First-principles data

When the aqueous cleavage of the Si-O bond of Si(CH=CH2)(OH)2-OSiH3 (a cluster model of a low-k film or a silane's monolayer) by HF with H3O⁺ (3 further explicit waters, etchant at 1 mol/L, its parts already together, associative path) is calculated with ωB97M-V/SMD//B3LYP-D4 (remark: this method missed its lab check), the gas-phase electronic contribution to ΔG‡ at 25 °C is -2.7 kJ/mol, the continuum solvation contribution to the Gibbs energy of activation at 25 °C is -13.1 kJ/mol, the contribution of the zero-point energy change to the free energy of activation at 25 °C is 18.6 kJ/mol, the thermal enthalpy contribution to ΔG‡ at 25 °C is -2.7 kJ/mol and the entropic barrier −TΔS‡ at 25 °C is 61.3 kJ/mol.
When Ge–Ge bond oxidation in GeH(OH)2-GeH3 (a germanium cluster model) by H2O2 in aqueous solution (stepwise oxidation mechanism, 3 additional explicit waters, etchant concentration 1 mol/L) is calculated with ωB97M-V/SMD//B3LYP-D4 (remark: this method missed its lab check; a lower path may exist; ωB97M-V's barriers for Ge and SiGe are far above those from measured etch rates), the gas-phase electronic contribution to ΔG‡ at 25 °C is -12.1 kJ/mol, the continuum solvation contribution to the Gibbs energy of activation at 25 °C is 92.0 kJ/mol, the contribution of the zero-point energy change to the free energy of activation at 25 °C is 2.5 kJ/mol, the thermal enthalpy contribution to ΔG‡ at 25 °C is -3.5 kJ/mol and the entropic barrier −TΔS‡ at 25 °C is 60.5 kJ/mol.
We ran ωB97M-V/SMD//B3LYP-D4 on aqueous-phase Ge-O bond scission by HCl in the SiGe oxide model cluster Ge(OH)3-OSi(OH)3 (3 extra explicit H2O, [preassociated etchant] = 1 M, associative mechanism) (remark: this method missed its lab check) and found that its gas-phase electronic contribution to ΔG‡ at 25 °C is -129.8 kJ/mol, its continuum solvation contribution to the Gibbs energy of activation at 25 °C is 91.6 kJ/mol, its contribution of the zero-point energy change to the free energy of activation at 25 °C is 8.9 kJ/mol, its thermal enthalpy contribution to ΔG‡ at 25 °C is 1.7 kJ/mol and its entropic barrier −TΔS‡ at 25 °C is 51.0 kJ/mol.
When the breaking of the Ga-Sb bond in a cluster model of GaSb, Ga(OH)2(H2O)-SbH2, on reaction with HCl in the aqueous phase (extra explicit H2O: 3, etchant: 1 mol/L, preassociated, pathway: metal binds incoming ligand first) is calculated with ωB97M-V/SMD//B3LYP-D4 (remark: this method missed its lab check; the metal has fewer neighbors than in many solids, so may react far more easily than its film; the metal may hold too few waters; ωB97M-V's barriers on metals are below measured ones), the gas-phase electronic contribution to ΔG‡ at 25 °C is 147.0 kJ/mol, the continuum solvation contribution to the Gibbs energy of activation at 25 °C is -30.0 kJ/mol, the contribution of the zero-point energy change to the free energy of activation at 25 °C is -17.0 kJ/mol, the thermal enthalpy contribution to ΔG‡ at 25 °C is -1.2 kJ/mol and the entropic barrier −TΔS‡ at 25 °C is 2.3 kJ/mol.
We ran ωB97M-V/SMD//B3LYP-D4 on the cleavage by aqueous HCl of the Zr–N bond in a ZrF3-NHZr(OH)3 cluster modeling the oxidized surface of zirconium nitride (extra explicit H2O: 3, etchant: 1 mol/L, preassociated, pathway: metal binds incoming ligand first) (remark: this method missed its lab check; the metal has fewer neighbors than in many solids, so may react far more easily than its film; the metal may hold too few waters; ωB97M-V's barriers on metals are below measured ones; forms with a further bridge, which can be much lower, were left out) and found that its gas-phase electronic contribution to ΔG‡ at 25 °C is 65.1 kJ/mol, its continuum solvation contribution to the Gibbs energy of activation at 25 °C is 0.6 kJ/mol, its contribution of the zero-point energy change to the free energy of activation at 25 °C is -3.6 kJ/mol, its thermal enthalpy contribution to ΔG‡ at 25 °C is -0.7 kJ/mol and its entropic barrier −TΔS‡ at 25 °C is 1.8 kJ/mol.
We ran ωB97M-V/SMD//B3LYP-D4 on the cleavage by aqueous HCl of the Sn–N bond in a Sn(OH)3-NHSn(OH)3 cluster modeling the oxidized surface of tin nitride (extra explicit H2O: 3, etchant: 1 mol/L, preassociated, pathway: metal binds incoming ligand first) (remark: this method missed its lab check; the metal has fewer neighbors than in many solids, so may react far more easily than its film; the metal may hold too few waters; ωB97M-V's barriers on metals are below measured ones; forms with a further bridge, which can be much lower, were left out) and found that its gas-phase electronic contribution to ΔG‡ at 25 °C is 58.8 kJ/mol, its continuum solvation contribution to the Gibbs energy of activation at 25 °C is -0.3 kJ/mol, its contribution of the zero-point energy change to the free energy of activation at 25 °C is -5.4 kJ/mol, its thermal enthalpy contribution to ΔG‡ at 25 °C is 0.6 kJ/mol and its entropic barrier −TΔS‡ at 25 °C is -1.8 kJ/mol.
When the aqueous cleavage of the In-N bond of InCl2(H2O)-NH2 (a cluster model of InN) by HF (3 further explicit waters, etchant at 1 mol/L, a path on which the metal first binds the new group) is calculated with ωB97M-V/SMD//B3LYP-D4 (remark: this method missed its lab check; the metal has fewer neighbors than in many solids, so may react far more easily than its film; the metal may hold too few waters; ωB97M-V's barriers on metals are below measured ones), the gas-phase electronic contribution to ΔG‡ at 25 °C is 43.6 kJ/mol, the continuum solvation contribution to the Gibbs energy of activation at 25 °C is 19.9 kJ/mol, the contribution of the zero-point energy change to the free energy of activation at 25 °C is -3.6 kJ/mol, the thermal enthalpy contribution to ΔG‡ at 25 °C is -1.2 kJ/mol and the entropic barrier −TΔS‡ at 25 °C is 2.1 kJ/mol.
When Si–N bond cleavage in Si(NH2)2(OH)-NH2 (silicon nitride cluster model) via acid hydrolysis with aqueous H3O⁺ (1 M etchant, 3 more waters treated explicitly, associative channel) is calculated with ωB97M-V/SMD//B3LYP-D4 (remark: this method missed its lab check; ωB97M-V's Si-N barriers are far below those from measured etch rates), the gas-phase electronic contribution to ΔG‡ at 25 °C is 22.9 kJ/mol, the continuum solvation contribution to the Gibbs energy of activation at 25 °C is 27.9 kJ/mol, the contribution of the zero-point energy change to the free energy of activation at 25 °C is -13.2 kJ/mol, the thermal enthalpy contribution to ΔG‡ at 25 °C is 2.3 kJ/mol and the entropic barrier −TΔS‡ at 25 °C is -6.5 kJ/mol.
When the aqueous cleavage of the Ti-N bond of Ti(OOH)(OH)2-NHTi(OH)3 (a cluster model of titanium nitride in peroxide) by HF2⁻ (3 extra explicit H2O, [etchant] = 1 M, incoming ligand coordinates to the metal first) is calculated with ωB97M-V/SMD//B3LYP-D4 (remark: this method missed its lab check; the metal has fewer neighbors than in many solids, so may react far more easily than its film; the metal may hold too few waters; ωB97M-V's barriers on metals are below measured ones; forms with a further bridge, which can be much lower, were left out), the gas-phase electronic contribution to ΔG‡ at 25 °C is 2.2 kJ/mol, the continuum solvation contribution to the Gibbs energy of activation at 25 °C is 33.9 kJ/mol, the contribution of the zero-point energy change to the free energy of activation at 25 °C is -10.3 kJ/mol, the thermal enthalpy contribution to ΔG‡ at 25 °C is 1.9 kJ/mol and the entropic barrier −TΔS‡ at 25 °C is -4.2 kJ/mol.
We ran ωB97M-V/SMD//B3LYP-D4 on Si–N bond cleavage by aqueous HF2⁻ in the silicon nitride cluster model Si(NH2)2(OH)-NH2 (1 M etchant, 3 more waters treated explicitly, associative channel) (remark: this method missed its lab check; ωB97M-V's Si-N barriers are far below those from measured etch rates) and found that its gas-phase electronic contribution to ΔG‡ at 25 °C is -46.0 kJ/mol, its continuum solvation contribution to the Gibbs energy of activation at 25 °C is 10.1 kJ/mol, its contribution of the zero-point energy change to the free energy of activation at 25 °C is 19.8 kJ/mol, its thermal enthalpy contribution to ΔG‡ at 25 °C is 0.1 kJ/mol and its entropic barrier −TΔS‡ at 25 °C is 49.8 kJ/mol.
When the breaking of the Sc-N bond in a cluster model of ScN, Sc(OH)2(H2O)-NHSc(OH)2(H2O), on reaction with H3PO4 in the aqueous phase (3 extra explicit H2O, [etchant] = 1 M, incoming ligand coordinates to the metal first) is calculated with ωB97M-V/SMD//B3LYP-D4 (remark: this method missed its lab check; rough, as its top isn't a saddle; the metal has fewer neighbors than in many solids, so may react far more easily than its film; the metal may hold too few waters; ωB97M-V's barriers on metals are below measured ones; forms with a further bridge, which can be much lower, were left out), the gas-phase electronic contribution to ΔG‡ at 25 °C is 0.5 kJ/mol, the continuum solvation contribution to the Gibbs energy of activation at 25 °C is 68.3 kJ/mol, the contribution of the zero-point energy change to the free energy of activation at 25 °C is -9.2 kJ/mol, the thermal enthalpy contribution to ΔG‡ at 25 °C is 3.6 kJ/mol and the entropic barrier −TΔS‡ at 25 °C is -8.7 kJ/mol.
We ran ωB97M-V/SMD//B3LYP-D4 on aqueous-phase Si–C scission by H3PO4 in the Si(OH)3-CH2SiH3 cluster model of SiC or SiCO (explicit solvation by 3 extra waters, 1 molar etchant, dissociative channel) (remark: this method missed its lab check) and found that its gas-phase electronic contribution to ΔG‡ at 25 °C is 1.6 kJ/mol, its continuum solvation contribution to the Gibbs energy of activation at 25 °C is 76.1 kJ/mol, its contribution of the zero-point energy change to the free energy of activation at 25 °C is 11.3 kJ/mol, its thermal enthalpy contribution to ΔG‡ at 25 °C is -2.9 kJ/mol and its entropic barrier −TΔS‡ at 25 °C is 61.4 kJ/mol.
When the aqueous cleavage of the Si-H bond of Si(SiH3)(OH)2-H (a cluster model of silicon) by F⁻ (3 further explicit waters, etchant at 1 mol/L, associative path) is calculated with ωB97M-V/SMD//B3LYP-D4 (remark: this method missed its lab check), the gas-phase electronic contribution to ΔG‡ at 25 °C is -72.8 kJ/mol, the continuum solvation contribution to the Gibbs energy of activation at 25 °C is 80.8 kJ/mol, the contribution of the zero-point energy change to the free energy of activation at 25 °C is 0.7 kJ/mol, the thermal enthalpy contribution to ΔG‡ at 25 °C is -5.2 kJ/mol and the entropic barrier −TΔS‡ at 25 °C is 64.8 kJ/mol.
When Si-N bond breaking by aqueous N(CH3)4⁺/OH⁻ etchant in the Si nitride model cluster Si(NH2)2F-NHSiH3 (3 extra explicit H2O, [preassociated etchant] = 1 M, associative mechanism) is calculated with ωB97M-V/SMD//B3LYP-D4 (remark: this method missed its lab check; probably overstates the barrier, as another protonated group would leave first; ωB97M-V's Si-N barriers are far below those from measured etch rates), the gas-phase electronic contribution to ΔG‡ at 25 °C is 70.7 kJ/mol, the continuum solvation contribution to the Gibbs energy of activation at 25 °C is -6.2 kJ/mol, the contribution of the zero-point energy change to the free energy of activation at 25 °C is -14.1 kJ/mol, the thermal enthalpy contribution to ΔG‡ at 25 °C is -0.7 kJ/mol and the entropic barrier −TΔS‡ at 25 °C is 1.9 kJ/mol.
When attack by HF2⁻(aq) on the SiON model cluster Si(NH2)3-OSiH3 with rupture of the Si–O bond (1 M etchant, 3 more waters treated explicitly, associative channel) is calculated with ωB97M-V/SMD//B3LYP-D4 (remark: this method missed its lab check; probably overstates the barrier, as another protonated group would leave first), the gas-phase electronic contribution to ΔG‡ at 25 °C is 29.6 kJ/mol, the continuum solvation contribution to the Gibbs energy of activation at 25 °C is 52.2 kJ/mol, the contribution of the zero-point energy change to the free energy of activation at 25 °C is -5.9 kJ/mol, the thermal enthalpy contribution to ΔG‡ at 25 °C is -4.8 kJ/mol and the entropic barrier −TΔS‡ at 25 °C is 11.8 kJ/mol.
We ran ωB97M-V/SMD//B3LYP-D4 on the aqueous cleavage of the Ge-Si bond of Ge(SiH3)(OH)2-SiH3 (a cluster model of SiGe) by water (helped by F⁻) (3 further explicit waters, etchant at 1 mol/L, associative path) (remark: this method missed its lab check; ωB97M-V's barriers for Ge and SiGe are far above those from measured etch rates) and found that its gas-phase electronic contribution to ΔG‡ at 25 °C is -25.0 kJ/mol, its continuum solvation contribution to the Gibbs energy of activation at 25 °C is 93.8 kJ/mol, its contribution of the zero-point energy change to the free energy of activation at 25 °C is 4.4 kJ/mol, its thermal enthalpy contribution to ΔG‡ at 25 °C is -4.8 kJ/mol and its entropic barrier −TΔS‡ at 25 °C is 64.7 kJ/mol.
We ran ωB97M-V/SMD//B3LYP-D4 on the aqueous cleavage of the Si-N bond of Si(CH3)3-NHSiH3 (a cluster model of SiCN) by F⁻ (3 further explicit waters, etchant at 1 mol/L, direct path with no adduct) (remark: this method missed its lab check; ωB97M-V's Si-N barriers are far below those from measured etch rates) and found that its gas-phase electronic contribution to ΔG‡ at 25 °C is 3.1 kJ/mol, its continuum solvation contribution to the Gibbs energy of activation at 25 °C is 46.0 kJ/mol, its contribution of the zero-point energy change to the free energy of activation at 25 °C is -0.5 kJ/mol, its thermal enthalpy contribution to ΔG‡ at 25 °C is -1.6 kJ/mol and its entropic barrier −TΔS‡ at 25 °C is 58.3 kJ/mol.
We ran ωB97M-V/SMD//B3LYP-D4 on Si-C bond breaking in the Si(OH)3-CH2SiH3 model cluster for SiC or SiCO (etch species: HF2⁻, solvent: water) (1 M etchant, 2 more waters treated explicitly, associative channel) (remark: this method missed its lab check) and found that its gas-phase electronic contribution to ΔG‡ at 25 °C is -7.7 kJ/mol, its continuum solvation contribution to the Gibbs energy of activation at 25 °C is 102.2 kJ/mol, its contribution of the zero-point energy change to the free energy of activation at 25 °C is 5.4 kJ/mol, its thermal enthalpy contribution to ΔG‡ at 25 °C is 0.1 kJ/mol and its entropic barrier −TΔS‡ at 25 °C is 48.0 kJ/mol.
When the cleavage of the Si-Si bond in the Si model cluster Si(SiH3)(OH)2-SiH3 by HO2⁻ in aqueous solution with retention of the anion's O-O bond (1 M etchant, 3 more waters treated explicitly, associative channel) is calculated with ωB97M-V/SMD//B3LYP-D4 (remark: this method missed its lab check), the gas-phase electronic contribution to ΔG‡ at 25 °C is 41.9 kJ/mol, the continuum solvation contribution to the Gibbs energy of activation at 25 °C is -15.1 kJ/mol, the contribution of the zero-point energy change to the free energy of activation at 25 °C is -1.1 kJ/mol, the thermal enthalpy contribution to ΔG‡ at 25 °C is -1.1 kJ/mol and the entropic barrier −TΔS‡ at 25 °C is 1.2 kJ/mol.
We ran ωB97M-V/SMD//B3LYP-D4 on SiH(SiH3)2-Br + H2O (aqueous Si-Br cleavage assisted by HF, cluster model of halogen-etched Si) (1 M etchant, 3 more waters treated explicitly, associative channel) (remark: this method missed its lab check; rough, as its top isn't a saddle) and found that its gas-phase electronic contribution to ΔG‡ at 25 °C is -28.3 kJ/mol, its continuum solvation contribution to the Gibbs energy of activation at 25 °C is 6.3 kJ/mol, its contribution of the zero-point energy change to the free energy of activation at 25 °C is 4.4 kJ/mol, its thermal enthalpy contribution to ΔG‡ at 25 °C is 2.4 kJ/mol and its entropic barrier −TΔS‡ at 25 °C is 46.8 kJ/mol.
We ran ωB97M-V/SMD//B3LYP-D4 on Si nitride Si-N scission by HF (Si(NHSiH3)(NH2)2-NHSiH3 cluster, aqueous phase) (1 M etchant, 3 more waters treated explicitly, associative channel) (remark: this method missed its lab check; probably overstates the barrier, as another protonated group would leave first; ωB97M-V's Si-N barriers are far below those from measured etch rates) and found that its gas-phase electronic contribution to ΔG‡ at 25 °C is 103.4 kJ/mol, its continuum solvation contribution to the Gibbs energy of activation at 25 °C is -31.7 kJ/mol, its contribution of the zero-point energy change to the free energy of activation at 25 °C is -8.6 kJ/mol, its thermal enthalpy contribution to ΔG‡ at 25 °C is -3.7 kJ/mol and its entropic barrier −TΔS‡ at 25 °C is 7.5 kJ/mol.
We ran ωB97M-V/SMD//B3LYP-D4 on the breaking of the Hf-O bond in a cluster model of HfO2, Hf(OH)3-OHf(OH)3, on reaction with H3PO4 in the aqueous phase (3 extra explicit H2O, [etchant] = 1 M, incoming ligand coordinates to the metal first) (remark: this method missed its lab check; a lower path may exist; the metal has fewer neighbors than in many solids, so may react far more easily than its film; the metal may hold too few waters; ωB97M-V's barriers on metals are below measured ones; forms with a further bridge, which can be much lower, were left out) and found that its gas-phase electronic contribution to ΔG‡ at 25 °C is 87.9 kJ/mol, its continuum solvation contribution to the Gibbs energy of activation at 25 °C is -19.5 kJ/mol, its contribution of the zero-point energy change to the free energy of activation at 25 °C is -11.8 kJ/mol, its thermal enthalpy contribution to ΔG‡ at 25 °C is 0.7 kJ/mol and its entropic barrier −TΔS‡ at 25 °C is -3.0 kJ/mol.
We ran ωB97M-V/SMD//B3LYP-D4 on the aqueous oxidation of the Si-H bond of Si(OH)2F-H by HO2⁻ (3 further explicit waters, etchant at 1 mol/L, multistep oxidation) (remark: this method missed its lab check; probably too high, as this functional overestimates saddles with a long O-O bond) and found that its gas-phase electronic contribution to ΔG‡ at 25 °C is 52.0 kJ/mol, its continuum solvation contribution to the Gibbs energy of activation at 25 °C is 31.9 kJ/mol, its contribution of the zero-point energy change to the free energy of activation at 25 °C is -10.8 kJ/mol, its thermal enthalpy contribution to ΔG‡ at 25 °C is 0.9 kJ/mol and its entropic barrier −TΔS‡ at 25 °C is -3.8 kJ/mol.
When F⁻ attack on a Si(CH3)(OH)2-NHSiH3 cluster representing SiCN with Si–N bond rupture in aqueous medium (1 M etchant, 3 more waters treated explicitly, associative channel) is calculated with ωB97M-V/SMD//B3LYP-D4 (remark: this method missed its lab check; ωB97M-V's Si-N barriers are far below those from measured etch rates), the gas-phase electronic contribution to ΔG‡ at 25 °C is -62.6 kJ/mol, the continuum solvation contribution to the Gibbs energy of activation at 25 °C is 68.9 kJ/mol, the contribution of the zero-point energy change to the free energy of activation at 25 °C is 7.6 kJ/mol, the thermal enthalpy contribution to ΔG‡ at 25 °C is -7.0 kJ/mol and the entropic barrier −TΔS‡ at 25 °C is 71.2 kJ/mol.
When H3PO4-assisted hydrolysis of the Si–N bond in the silicon nitride cluster model Si(NH2)2(OH)-N(SiH3)2 in aqueous solution (1 M etchant, 3 more waters treated explicitly, associative channel) is calculated with ωB97M-V/SMD//B3LYP-D4 (remark: this method missed its lab check; probably overstates the barrier, as another protonated group would leave first; ωB97M-V's Si-N barriers are far below those from measured etch rates), the gas-phase electronic contribution to ΔG‡ at 25 °C is 137.0 kJ/mol, the continuum solvation contribution to the Gibbs energy of activation at 25 °C is -79.4 kJ/mol, the contribution of the zero-point energy change to the free energy of activation at 25 °C is -0.1 kJ/mol, the thermal enthalpy contribution to ΔG‡ at 25 °C is -1.3 kJ/mol and the entropic barrier −TΔS‡ at 25 °C is 2.3 kJ/mol.
When rupture of the silicon–carbon bond of the low-k organosilicate model compound SiF3-CH3 by the combined action of HF and H3O⁺ in an aqueous medium (3 extra explicit H2O, [preassociated etchant] = 1 M, associative mechanism) is calculated with ωB97M-V/SMD//B3LYP-D4 (remark: this method missed its lab check), the gas-phase electronic contribution to ΔG‡ at 25 °C is 121.2 kJ/mol, the continuum solvation contribution to the Gibbs energy of activation at 25 °C is -30.5 kJ/mol, the contribution of the zero-point energy change to the free energy of activation at 25 °C is 7.3 kJ/mol, the thermal enthalpy contribution to ΔG‡ at 25 °C is 0.2 kJ/mol and the entropic barrier −TΔS‡ at 25 °C is 53.2 kJ/mol.
When Ga–P bond scission in aqueous Ga(OH)2(H2O)-PH2, a molecular model of GaP, by H2O with the aid of NH3 (with 3 extra water molecules treated explicitly, 1 mol L⁻¹ etchant, via hydrolysis) is calculated with ωB97M-V/SMD//B3LYP-D4 (remark: this method missed its lab check; the metal has fewer neighbors than in many solids, so may react far more easily than its film; the metal may hold too few waters; ωB97M-V's barriers on metals are below measured ones), the gas-phase electronic contribution to ΔG‡ at 25 °C is 115.9 kJ/mol, the continuum solvation contribution to the Gibbs energy of activation at 25 °C is -16.9 kJ/mol, the contribution of the zero-point energy change to the free energy of activation at 25 °C is -17.6 kJ/mol, the thermal enthalpy contribution to ΔG‡ at 25 °C is 1.0 kJ/mol and the entropic barrier −TΔS‡ at 25 °C is -3.0 kJ/mol.
When Al–O bond cleavage in Al(OH)2(H2O)-OAl(OH)2(H2O) (Al2O3 cluster model) by acetic acid in aqueous solution (3 extra explicit H2O, [etchant] = 1 M, incoming ligand coordinates to the metal first) is calculated with ωB97M-V/SMD//B3LYP-D4 (remark: this method missed its lab check; the metal has fewer neighbors than in many solids, so may react far more easily than its film; the metal may hold too few waters; ωB97M-V's barriers on metals are below measured ones; forms with a further bridge, which can be much lower, were left out), the gas-phase electronic contribution to ΔG‡ at 25 °C is 51.7 kJ/mol, the continuum solvation contribution to the Gibbs energy of activation at 25 °C is 8.5 kJ/mol, the contribution of the zero-point energy change to the free energy of activation at 25 °C is -6.4 kJ/mol, the thermal enthalpy contribution to ΔG‡ at 25 °C is -1.4 kJ/mol and the entropic barrier −TΔS‡ at 25 °C is 2.2 kJ/mol.
When the aqueous cleavage of the Si-H bond of Si(OH)-H on an edge of a ten-atom cage cut from silicon and capped with H, as on a (100) face (a cluster model of silicon) by F⁻ (1 M etchant, 3 more waters treated explicitly, associative channel) is calculated with ωB97M-V/SMD//B3LYP-D4 (remark: this method missed its lab check), the gas-phase electronic contribution to ΔG‡ at 25 °C is -84.4 kJ/mol, the continuum solvation contribution to the Gibbs energy of activation at 25 °C is 106.3 kJ/mol, the contribution of the zero-point energy change to the free energy of activation at 25 °C is 0.4 kJ/mol, the thermal enthalpy contribution to ΔG‡ at 25 °C is -5.1 kJ/mol and the entropic barrier −TΔS‡ at 25 °C is 69.3 kJ/mol.
We ran ωB97M-V/SMD//B3LYP-D4 on Si-N bond breaking by acid hydrolysis (H3O⁺, aqueous) in the Si(NH2)3-NHCH3 cluster model of SiCN (1 M etchant, 3 more waters treated explicitly, associative channel) (remark: this method missed its lab check; probably overstates the barrier, as another protonated group would leave first; ωB97M-V's Si-N barriers are far below those from measured etch rates) and found that its gas-phase electronic contribution to ΔG‡ at 25 °C is 44.0 kJ/mol, its continuum solvation contribution to the Gibbs energy of activation at 25 °C is 11.3 kJ/mol, its contribution of the zero-point energy change to the free energy of activation at 25 °C is -10.1 kJ/mol, its thermal enthalpy contribution to ΔG‡ at 25 °C is 1.4 kJ/mol and its entropic barrier −TΔS‡ at 25 °C is -4.9 kJ/mol.
When Si–Ge bond cleavage in SiH2(OH)-Ge(SiH3)3 (a cluster model of SiGe) by OH⁻ in aqueous solution (3 extra explicit H2O, [etchant] = 1 M, direct route, no adduct) is calculated with ωB97M-V/SMD//B3LYP-D4 (remark: this method missed its lab check; ωB97M-V's barriers for Ge and SiGe are far above those from measured etch rates), the gas-phase electronic contribution to ΔG‡ at 25 °C is 45.9 kJ/mol, the continuum solvation contribution to the Gibbs energy of activation at 25 °C is 11.8 kJ/mol, the contribution of the zero-point energy change to the free energy of activation at 25 °C is -3.4 kJ/mol, the thermal enthalpy contribution to ΔG‡ at 25 °C is -4.9 kJ/mol and the entropic barrier −TΔS‡ at 25 °C is 12.0 kJ/mol.
We ran ωB97M-V/SMD//B3LYP-D4 on Ge-Si bond breaking by H2O in the water-solvated GeH(SiH3)2-SiH3 cluster model of SiGe (pure water, 3 explicit water molecules added, direct reaction, no adduct formed) (remark: this method missed its lab check; ωB97M-V's barriers for Ge and SiGe are far above those from measured etch rates) and found that its gas-phase electronic contribution to ΔG‡ at 25 °C is 225.0 kJ/mol, its continuum solvation contribution to the Gibbs energy of activation at 25 °C is -59.2 kJ/mol, its contribution of the zero-point energy change to the free energy of activation at 25 °C is -8.5 kJ/mol, its thermal enthalpy contribution to ΔG‡ at 25 °C is -1.5 kJ/mol and its entropic barrier −TΔS‡ at 25 °C is 45.2 kJ/mol.